First-principles data

[LAK ΔSCF on r2SCAN geometries] non-crystalline In–Ga–Zn oxide with [In]:[Ga]:[Zn] = 1:4:1, Ga atom (neighbours O at 1.83, 1.89 and 1.94 Å; H at 1.52 Å; nearest metal Ga at 3.11 Å; 1.52 Å from the defect) at an O vacancy holding one H (charge -1; as H on metal; the missing O was bonded to 1 In and 2 Ga; nearest metals In at 1.7 Å, Ga at 1.9 Å, Ga at 1.9 Å, Ga at 3.2 Å and Ga at 3.6 Å) (remark: not checked against measurements; a learned potential made the glass; metals trap two of the electrons, and in HSE06 such forms are almost never as stable as charge +1; without the cell's charged background, about 0.2 eV higher per unit of positive charge): XPS chemical shift ΔEb of the Ga 2p level relative to its mean in the defect-free film = -0.40 eV
[LAK ΔSCF on r2SCAN geometries] amorphous Ga-Zn-O with Ga:Zn = 1:1, Ga atom (neighbours O at 1.82, 1.93 and 1.94 Å; H at 1.54 Å; nearest metal Zn at 3.09 Å; 1.54 Å from the defect) at an O vacancy holding one H (charge +1; as H on metal; the missing O was bonded to 2 Ga and 1 Zn; nearest metals Ga at 1.8 Å, Ga at 2.7 Å, Zn at 3.0 Å, Zn at 3.5 Å and Ga at 3.6 Å) (remark: not checked against measurements; a learned potential made the glass; without the cell's charged background, about 0.2 eV higher per unit of positive charge): XPS chemical shift ΔEb of the Ga 2p level relative to its mean in the defect-free film = 0.46 eV